According to rev-vdW-DF2, the reaction Ru(CH3)Cp(CO)2* + O* → Ru(CH2)Cp(CO)2* + OH* on Ru(0001) precovered with 10.1 O per nm² (1.59 nm² cell) (remark: the barrier may be too high, as the path starts above the reactants' lowest state) has a C-H distance in the transition state (breaking bond) of 1.43 Å, a H-O distance in the transition state (forming bond) of 1.26 Å, a magnitude of the transition state's imaginary frequency (rigid slab) of 1474 cm-1, a net Bader charge on the adsorbate in the transition state of -0.37 e and a zero-point correction to the forward barrier of -0.17 eV. At the rev-vdW-DF2 level, the reaction Ti(C6H6)* → Ti(cyclo[CCHCHCHCHCH])* + H* on Si/Ti-terminated C54-TiSi2(131) (axes a < b < c) shows a C-H distance in the transition state (breaking bond) of 1.75 Å, a magnitude of the transition state's imaginary frequency (rigid slab) of 985 cm-1, a net Bader charge on the adsorbate in the transition state of 0.20 e and a zero-point correction to the forward barrier of -0.15 eV.